compound; space group; case; theory; remark; isotropic ¹⁷⁷Hf hyperfine coupling a [MHz]; axial ¹⁷⁷Hf hyperfine coupling b (A∥ = a + 2b) [MHz]
polar orthorhombic hafnium oxide; Pca21, No. 29; F–F complex (FO–FO), charge -1, spin 1/2, on the O site with 3 Hf at a mean 2.10 Å and the O site with 4 Hf at a mean 2.18 Å, about C1 symmetry, nucleus: Hf with 6 O at 2.13 to 2.23 Å and 1 F at 2.30 Å, 3.31 Å from the atom with the most spin; r²SCAN on HSE06 geometries; "hardly checked against measurements for such a metal; this charge is never the stable one; the electron may be partly the host's own; the orbital term is left out, and may be large; the isotropic part lacks core polarization"; -35.1; 2.09